La2GeI2 (space group Pmmn) by r2SCAN+rVV10 → energy of formation -1.4 eV per atom